With rev-vdW-DF2, we obtain for an ordered monolayer of the phosphonic acid C2H7O3P (R-PO(OH)2 → RPO3H* + ½ H2, R = ethyl) on Al(111) (clean surface) (3.63 molecules per nm², 1 per cell) (remark: not checked against measurements) a work function of the surface without the monolayer of 4.25 eV.
With B3LYP-D4/C-PCM, we obtain for the second intermediate in the aqueous cleavage of the Si-N bond of Si(NH2)3-N(SiH3)2 (a cluster model of silicon nitride) by water (helped by acetic acid) (3 further explicit waters, etchant at 1 mol/L, associative path; at this point: adduct) a Si-N bond distance (bond to the leaving group) of 1.777 Å, a Si-O bond length (entering group) of 1.770 Å and an angle between the newly bound group and the leaving group at the reaction center of 98 °.
With HSE06 on r²SCAN geometries, we obtain for an O atom (bonded to 2 In and 2 Ga at 1.88 to 2.45 Å) in amorphous In-Ga oxide (In:Ga = 2:1) (defect-free, quenched sample 7) (remark: such values missed their lab check; a learned potential made the glass) a ¹⁷O quadrupole coupling C_Q (eQV_zz/h) of -2.12 MHz.
With r²SCAN+rVV10, we obtain for an unsupported ultrathin film of rutile-phase SnO$_{2}$ (P42/mnm) consisting of 6 cation planes parallel to (110) (2×1 cell, bare, doped with 1 Ge for Sn per 43 Å² cell, dopants in the outermost cation layer) (remark: not checked against measurements) an average effective coordination number of Ge of 4.9, an average Ge bond length of 1.898 Å, an average q$_{Bader}$(Ge) of 2.43 e and a mean change in the vectors of bonds distant from the dopant sites of 0.00 Å.
Calculations on the recoil ejection of OH from the surface of α-cristobalite SiO2(101) with 4.9 F per nm², then modified (added HF: 0.6 per nm²) (kick along the outward normal to the group OH as a whole, which has 1 O-Si bond to the surface and whose O lies 0.61 Å below the highest atom, 1.63 nm² cell at 0 K) with RPBE on r²SCAN geometries (remark: not checked against measurements) yield a frozen-geometry removal energy E$_{rem}$ of neutral OH of 5.60 eV.
With HSE06 hybrid DFT, we obtain for an N dangling bond (backed by three Ga) with O in place of the N near the interface of Si3N4 on the polar faces of GaN (1.0 Å into the GaN from interface 2, the N face, (000-1), of GaN against Si3N4) (remark: one site in one model) a shortest bond length of the O atom, to Ga, charge state 0 of 1.890 Å.
With ωB97M-V//r²SCAN+rVV10, we obtain for the reaction O-H* + AlCl3 → O-AlCl2* + HCl (first ligand exchange) on amorphous Ta$_{2}$O$_{5}$ surface bearing 4.7 OH groups per nm² (1.27 nm² cell) (remark: r2SCAN+rVV10 missed its lab check on barriers; a higher saddle may lie on the way; one patch of a glass that a learned potential made) a transition state energy with respect to the isolated reactants of -1.73 eV and a barrier for the back reaction out of an intermediate of 0.46 eV.
Calculations on HF-mediated Ta–O bond scission in the Ta$_{2}$O$_{5}$ model cluster TaO(OH)$_{2}$-OTaO(OH)$_{2}$ in water (2 further explicit waters, etchant at 1 mol/L, a path on which the metal first binds the new group) with LC-ωPBE-D3(BJ)/SMD//B3LYP-D4 (remark: this method missed its lab check; the vibrations don't confirm a saddle; includes the metal's uptake of water; the metal may hold too few waters; forms with a further bridge, which can be much lower, were left out) yield a Gibbs energy of the Ta–O cleavage transition state (TS2) at 25 °C measured from the reactants at infinite separation of -29.9 kJ mol⁻¹.
With RPA@PBEsol//r²SCAN+rVV10, we obtain for the reaction Br(surface) + HF(g) → F(surface) + HBr(g) on Br-terminated Si(100)-(2×1), one Br per dimer atom, after substituting F for 0.8 Br per nm² (1.18 nm² cell) (remark: r2SCAN+rVV10 missed its lab check on metals) an average ΔE of reaction over the coverage range from zero to the present coverage of -0.09 eV.
With HSE06 hybrid DFT, we obtain for the complex formed by an O atom occupying a N lattice site and a S atom occupying a N lattice site (ON–SN) in wurtzite aluminium nitride (charge +1, spin 1/2, about C1 symmetry, nucleus: N with 4 Al at 1.86 to 1.90 Å, 1.86 Å from the atom with the most spin) (remark: this charge is never the stable one) an isotropic ¹⁴N hfcc of 27.8 MHz, a ¹⁴N anisotropic hyperfine constant b (A∥ = a + 2b) of 2.45 MHz, a ¹⁴N nuclear quadrupole coupling constant of -0.43 MHz, a η of 0.13, a N↑ − N↓ in the atom's Voronoi cell of 0.054 electrons and a s-orbital spin population in the atom's PAW sphere of 0.009 electrons.
Calculations on an O atom (bonded to 3 In; 2.91 Å from the defect) at interstitial H (charge -1; as H on metal; nearest metals In at 1.9 Å, In at 2.0 Å, Ga at 2.7 Å, In at 3.2 Å and In at 3.2 Å) in In-Ga-O in the amorphous phase (In:Ga at. ratio 3:1) with r2SCAN meta-GGA (remark: not checked against measurements; a learned potential made the glass; usually not the lowest form at this charge; includes a lasting rearrangement of the glass; without the cell's charged background, about 0.2 eV higher per unit of positive charge; with the core hole its sign may differ) yield an O 1s XPS binding energy shift (initial-state approximation) referenced to the mean of all O sites in the defect-free film of -0.40 eV and an initial-state O 1s core-level binding energy shift relative to the same atom in the defect-free structure of -0.03 eV.
With r2SCAN meta-GGA, we obtain for an O atom (bonded to 1 In and 3 Zn; 2.98 Å from the defect) at an O vacancy holding one H (charge +1; as H on metal; the missing O was bonded to 2 In and 2 Zn; nearest metals Zn at 2.0 Å, In at 2.1 Å, Zn at 2.1 Å, In at 2.5 Å and Zn at 2.9 Å) in In-Zn-O in the amorphous phase (In:Zn at. ratio 1:2) (remark: not checked against measurements; a learned potential made the glass; without the cell's charged background, about 0.2 eV higher per unit of positive charge; with the core hole its sign may differ) an O 1s XPS binding energy shift (initial-state approximation) referenced to the mean of all O sites in the defect-free film of 0.20 eV and an initial-state O 1s core-level binding energy shift relative to the same atom in the defect-free structure of -0.07 eV.
Calculations on the reaction Ta-N-H* + AlMe3 → Ta-N-AlMe2* + CH4 (next cycle's ligand exchange; following N-H* + TaCl5 → N-TaCl4* + HCl and then N-TaCl4* + NH3 → N-TaCl3(NH2)* + HCl and then N-TaCl3(NH2)* + NH3 → N-TaCl2(NH2)2* + HCl and then N-TaCl2(NH2)2* + NH3 → N-TaCl(NH2)3* + HCl and then N-TaCl(NH2)3* + NH3 → N-Ta(NH2)4* + HCl; the grafted Ta is bonded to one NH of the surface) on (0001)-oriented beta-Si$_{3}$N$_{4}$ with surface concentrations of 6.0 NH$_{2}$/nm2 and 6.0 NH/nm2 (1.50 nm² cell) with r²SCAN+rVV10 yield a Δμ$_{⊥}$ per cell after the step vs. the surface before it (positive outward, any gas product removed) of -0.68 e Å.
With r²SCAN+rVV10 on rev-vdW-DF2 geometries, we obtain for an ordered monolayer of the carboxylic acid C13H23F3O2 (R-COOH → RCOO* + H*, R = 12,12,12-trifluorododecyl, H* on a surface anion) on pristine GaN(10$\bar{1}$0) (4.06 molecules per nm², 2 per cell) (remark: not checked against measurements) an average reaction energy per adsorbate (uncoated surface and gas as reference, negative = favourable) of -4.31 eV.
With harmonic transition-state theory on optB88-vdW//rev-vdW-DF2, we obtain for SiClCH3* → CH3* + SiCl* on the Si-terminated HfSi(210) surface (b < c < a) (remark: the same calculation in rev-vdW-DF2 missed its lab check on barriers) a decadic logarithm of the forward rate coefficient in s⁻¹ at 200 °C of 1.2, a decadic logarithm of the forward rate coefficient in s⁻¹ at 300 °C of 3.3, a decadic logarithm of the forward rate coefficient in s⁻¹ at 400 °C of 4.9 and a log10(k$_{rev}$/s⁻¹) at 300 °C, per site at unit coverages of 10.7.
Calculations on a Zn atom (bonded to 4 O; 3.98 Å from the defect) at an O vacancy holding two H (charge 0; as two H on metals; the missing O was bonded to 4 Zn; nearest metals Zn at 2.0 Å, Zn at 2.1 Å, Zn at 2.4 Å, Zn at 2.8 Å and Zn at 2.9 Å) in Ga-Zn-O in the amorphous phase (Ga:Zn at. ratio 1:5) with LAK on r²SCAN geometries (remark: such values missed their lab check; a learned potential made the glass; includes a lasting rearrangement of the glass) yield a ⁶⁷Zn quadrupolar coupling constant C_Q of -18.0 MHz.
Calculations on an ordered monolayer of the phosphonic acid C10H6F17O3P (R-PO(OH)2 → RPO3* + H2, R = 1H,1H,2H,2H-perfluorodecyl) on Ag(111) (clean surface) (3.47 molecules per nm², 1 per cell) with rev-vdW-DF2 (remark: this kind of calculation missed its lab check) yield a SAM thickness (uncoated surface's top atom to molecules' top atom, H atoms excluded) of 15.6 Å.
Calculations on the reaction Co(acac)2* → Co(CH3C(O)CHC(CH2)O)(acac)* + H* on Si-terminated CoSi2(111) precovered with 4.7 I per nm² (1.49 nm² cell, acac: acetylacetonate) with r²SCAN+rVV10//rev-vdW-DF2 (remark: the same calculation in rev-vdW-DF2 missed its lab check on clean surfaces' barriers; the layer rearranges into a higher form than its reference, and a lower one may exist; may be bound too weakly, as this method favours another spin; it binds differently on the clean surface) yield a transition-state destabilization relative to the clean surface, both energies referenced to the gas (positive = less stable) of 1.47 eV.
Calculations on the F-43m AlSb host with beryllium incorporated at 3.12% of the aluminum lattice positions (5.4×10²⁰ cm⁻³) (periodic array of neutral dopants, at the undoped r2SCAN+rVV10 lattice, no spin-orbit coupling) with TASK on r²SCAN geometries (remark: not checked against measurements) yield a distance of E$_{F}$ below the VB edge of 0.179 eV and an energy difference between the conduction band edge and the Fermi level (E$_{c}$ − E$_{F}$) of 2.237 eV.
Calculations on the reaction MoCp(CO)2(NO)* → MoCp(CO)2* + NO* on Mo(111) with harmonic transition-state theory on r²SCAN+rVV10//rev-vdW-DF2 (remark: the same calculation in rev-vdW-DF2 missed its lab check on barriers; an adsorbate's ring lies on the surface, and has nearly left its metal; it probably has a faster way to split) yield a decadic logarithm of the forward rate coefficient in s⁻¹ at 200 °C of 11.2, a decadic logarithm of the forward rate coefficient in s⁻¹ at 300 °C of 11.5 and a decadic logarithm of the forward rate coefficient in s⁻¹ at 400 °C of 11.7.
Calculations on a La atom occupying a Ga lattice site (LaGa) in Ga$_{3}$AlP$_{4}$ in No. 215 (an ordered alloy) with r2SCAN meta-GGA yield a Q$_{Bader}$(La), q = +1 of 1.70 e and a Q$_{Bader}$(La), q = 0 of 1.69 e.
With PBEsol on HSE06 geometries, we obtain for Fe on Ga's site next to Zr on Ga's site in beta-Ga2O3 in C2/m (charge +1, spin 5/2, on the Ga site with 6 O at a mean 2.00 Å and the Ga site with 6 O at a mean 2.00 Å, about C1 symmetry, nucleus: Ga with 4 O at 1.83 to 1.86 Å, 3.29 Å from the atom with the most spin) a ⁶⁹Ga quadrupole coupling constant of 13.3 MHz and a N↑ − N↓ in the atom's Voronoi cell of 0.010 electrons.
With PBEsol on r²SCAN geometries, we obtain for an extra Ir atom in amorphous AlN (Fermi level at mid-gap) (remark: not checked against measurements; a learned potential made the glass) a ground-state charge state of 0.00 e.
With optB88-vdW//rev-vdW-DF2, we obtain for BH$_{2}$* on Rh(111) bearing 2.5 pre-adsorbed N,N′-dimethylacetamidinate (Me-amd) ligands per nm² (1.57 nm² cell, Me-amd: N,N'-dimethylacetamidinate) (remark: the same calculation in rev-vdW-DF2 missed its lab check on clean surfaces; the clean surface's cell may differ in width) a ΔE$_{ads}$ relative to the clean surface (positive = weaker adsorption) of -0.03 eV.